DFT results

Formula & Case & Method & Remark & Result \\
\hline
a 3-layer stack of MoSe2 in AbA BcB CaC stacking & sites lettered from the bottom, anions in capitals, in an applied vertical field D/ε0, positive upward, atoms held fixed & DFT (LDA) & not checked against measurements & theoretical band gap under an applied electric field of -2 V/nm 0.926 eV; theoretical band gap under an applied electric field of -1 V/nm 0.939 eV; theoretical band gap under an applied electric field of -0.4 V/nm 0.933 eV; theoretical band gap under an applied electric field of 0 V/nm 0.924 eV; theoretical band gap under an applied electric field of 0.4 V/nm 0.911 eV; theoretical band gap under an applied electric field of 1 V/nm 0.884 eV \\
AbA BcB CaC AbA homostructure of 4 WSe2 monolayers & sites labeled bottom to top, uppercase for anions, external vertical electric field D/ε0, upward taken as positive, frozen geometry & HSE06 on r2SCAN+rVV10 geometries & not checked against measurements & theoretical band gap under an applied electric field of -2 V/nm 1.453 eV; theoretical band gap under an applied electric field of 0 V/nm 1.679 eV; theoretical band gap under an applied electric field of 2 V/nm 1.234 eV \\